Formula & Space group & Method & Result \\
\hline
Mg2 Ni7 & C2/m & r²SCAN & average Bader volume per Mg atom 5.4 Å³; average Bader volume per Ni atom 14.1 Å³ \\
Ag1 Cs1 S3 Th1 & Cmcm & r²SCAN+rVV10 & average Bader volume per Cs atom 36.7 Å³; average Bader volume per Ag atom 19.9 Å³; average Bader volume per Th atom 20.7 Å³; average Bader volume per S atom 30.9 Å³ \\
Al1 Cl1 I2 & Cm & r²SCAN+rVV10 & average Bader volume per Al atom 6.3 Å³; average Bader volume per I atom 50.5 Å³; average Bader volume per Cl atom 38.4 Å³ \\
Ag1 Ba6 I5 & C2/m & r²SCAN+rVV10 & average Bader volume per Ag atom 53.8 Å³; average Bader volume per Ba atom 32.2 Å³; average Bader volume per I atom 51.5 Å³ \\